DFT results

1. amorphous InGaZnO4, O atom (bonded to 1 In, 1 Ga and 1 Zn; 3.66 Å from the defect) (the lower in coupling of 2 such) at interstitial H (charge +1; as a hydroxyl; nearest metals Ga at 2.5 Å, Zn at 2.5 Å, Zn at 2.7 Å, Ga at 2.7 Å and Ga at 2.8 Å): r2SCAN meta-GGA (remark: such values missed their lab check; a learned potential made the glass; includes a lasting rearrangement of the glass) quadrupole coupling C_Q of ¹⁷O 5.18 MHz, field-gradient asymmetry η 0.73